Simulation summary

Crystal  Symmetry  System  Theory  Remark  Result  experimental value
(001) TiW₂ surface  #69  13.3-Å-thick slab  GGA-PBE  -  average DOS within approximately ±0.2 eV of the Fermi level 1.052 states/eV per atom  -
(112̄0) 9R-ZnS surface  #160  7.7-Å-thick slab  GGA-PBE  -  ionization potential (IP) 6.18 eV  ZnS (phase not stated): ionisation energy = 7.5 eV
Mg₆CuSb  #38  -  r2SCAN+SOC  -  average DOS within approximately ±0.4 eV of the Fermi level 0.304 states/eV per atom  -
AlIn3PAs3  Amm2  -  GGA-PBEsol  -  bulk modulus K 62 GPa  -
ScInAl₂N₄  #6  -  r²SCAN  doubtful: it includes the strain energy of another functional's geometry  ΔE_f -1.24 eV atom⁻¹  -
TiPtGe2  Pmn21  (100) surface, 7.4 Å film  GGA-PBE  doubtful: it includes the strain energy of another functional's geometry  γ_surf 1.31 J/m2  -
(110) Mg₃Zn₂O₅ surface  #139  8.5-Å-thick slab  GGA-PBEsol  -  γ_surf 0.89 J/m2  -
(010) Mn₂V₂O₇ surface  #12  8.5-Å-thick slab  DFT-LDA  -  γ_surf 0.91 J/m2  -
(100) Sr₂HfTiO₆ surface  #87  11.3-Å-thick slab  GGA-PBE  -  γ_surf 1.00 J/m2  -
Al₅PAs₄  #160  -  GGA-PBE  -  calculated largest gap near E_F 1.430 eV; calculated ε(lowest unoccupied) − ε(highest occupied) 1.430 eV  -
Ge₂SSe  -  neutral V_Se in a sheet, supercell of 32 atoms  HSE06@PBE  -  electron affinity (EA) 3.29 eV  -
InGaSSe  #160  isolated sheet, 3 layers thick  PBE+D3  doubtful  ionization potential (IP) 6.13 eV  -